{"formula": "pyridine adsorbed on Si(100)-(2×1), with one Cl on each dimer atom", "case": "0.85 intact molecules per nm²", "xc": "r2SCAN+rVV10", "remark": "not checked against measurements", "adsorption energy (negative if bound) [eV]": -0.30}
{"formula": "benzene adsorbed on α-quartz SiO2(0001) with 9.7 geminal silanols per nm²", "case": "coverage 0.70 per nm², intact", "xc": "RPBE-D3//r2SCAN+rVV10", "remark": "the same calculation in r2SCAN+rVV10 missed its lab check", "adsorption energy (negative if bound) [eV]": -0.32}
{"formula": "SiH2(NHtBu)2 adsorbed on hydroxylated monoclinic HfO2(-111), with 2.3 terminal OH, 2.3 bridging OH and 2.3 H2O per nm²", "case": "0.76 intact molecules per nm²", "xc": "HSE06-D3//r2SCAN+rVV10", "remark": "not checked against measurements", "adsorption energy (negative if bound) [eV]": -1.37}
{"formula": "Al(C2H5)3 adsorbed on Al/Ni-terminated NiAl(110) precovered with 6.4 CO per nm²", "case": "0.94 nm² cell", "xc": "RPBE//rev-vdW-DF2", "remark": "the same calculation in rev-vdW-DF2 missed its lab check on clean surfaces", "adsorption energy (negative if bound) [eV]": 0.66}
{"formula": "Ta(NMe2)5 adsorbed on amorphous InGaZnO4 with 6.9 OH per nm²", "case": "coverage 0.86 per nm², intact", "xc": "rev-vdW-DF2//r2SCAN+rVV10", "remark": "not checked against measurements; one small patch, and a learned potential made the glass; the surface is metastable, as it has a lower form; at best metastable, as a reacted form is lower in r2SCAN+rVV10", "adsorption energy (negative if bound) [eV]": -1.51}
{"formula": "H2 adsorbed on Al-terminated θ-CuAl2(001) precovered with 15.7 Al per nm²", "case": "surface cell area 1.46 nm²", "xc": "rev-vdW-DF2", "remark": "this method missed its lab check on clean surfaces; a stray imaginary mode, so a lower structure may lie near", "adsorption energy (negative if bound) [eV]": -0.05, "change in adsorption energy from the clean surface (positive if weaker) [eV]": 0.00}
{"formula": "CH3C(CH3)NC(CH3)O adsorbed on Cu(111)", "xc": "rev-vdW-DF2", "remark": "this method missed its lab check", "adsorption energy (negative if bound) [eV]": -0.82, "formation energy (against CH4(g), NH3(g), H2O(g) and H2(g)) [eV]": 4.81}
{"formula": "HCl adsorbed on fluorinated hexagonal La2O3(0001), with 15.0 F per nm²", "case": "0.83 intact molecules per nm²", "xc": "r2SCAN+rVV10", "remark": "not checked against measurements; one of several forms of this termination; the surface is metastable, as it has a lower form; at best metastable, as a reacted form is lower in r2SCAN+rVV10", "adsorption energy (negative if bound) [eV]": -0.43}
{"formula": "SiBr4 on the bare rhodium (111) surface", "case": "1.01 intact molecules per nm²", "xc": "r2SCAN+rVV10", "remark": "this method missed its lab check; at best metastable, as a reacted form is lower in r2SCAN+rVV10", "adsorption energy (negative if bound) [eV]": -1.22}
{"formula": "Si3H8 adsorbed on the (010) surface of NiSi with mixed Ni/Si termination (lattice parameters b < a < c)", "xc": "rev-vdW-DF2", "remark": "this method missed its lab check; an adsorbate has partly split; some starts fell apart, so it may be short-lived", "adsorption energy (negative if bound) [eV]": -1.67, "formation energy (against SiH4(g) and H2(g)) [eV]": -1.52}
{"formula": "Ti(OiPr)4 adsorbed on a free monolayer of MoS2", "case": "0.72 intact molecules per nm²", "xc": "HSE06-D3//r2SCAN+rVV10", "remark": "not checked against measurements", "adsorption energy (negative if bound) [eV]": -1.42}
{"formula": "CH3CHCH2/Ru(10-11)", "xc": "rev-vdW-DF2", "remark": "this method missed its lab check", "adsorption energy (negative if bound) [eV]": -1.63, "formation energy (against CH4(g) and H2(g)) [eV]": 1.20}
{"formula": "Cr(CO)6 on the bare iridium (111) surface", "case": "0.98 intact molecules per nm²", "xc": "vdW-DF2", "remark": "the same calculation in r2SCAN+rVV10 missed its lab check; at best metastable, as a reacted form is lower in r2SCAN+rVV10", "adsorption energy (negative if bound) [eV]": -0.38}
{"formula": "Si2Cl6 adsorbed on bare InP(110)", "case": "coverage 0.68 per nm², intact", "xc": "rev-vdW-DF2//r2SCAN+rVV10", "remark": "the same calculation in r2SCAN+rVV10 missed its lab check; at best metastable, as a reacted form is lower in r2SCAN+rVV10", "adsorption energy (negative if bound) [eV]": -1.01}
{"formula": "B(OEt)3 adsorbed on hydroxylated α-Al2O3(0001), with 15.3 bridging OH per nm²", "case": "0.73 intact molecules per nm²", "xc": "ωB97M-V//r2SCAN+rVV10", "remark": "not checked against measurements", "adsorption energy (negative if bound) [eV]": -1.09}
{"formula": "GeH4 adsorbed on monolayer WSe2 (freestanding)", "case": "0.66 intact molecules per nm²", "xc": "rev-vdW-DF2//r2SCAN+rVV10", "remark": "not checked against measurements", "adsorption energy (negative if bound) [eV]": -0.18}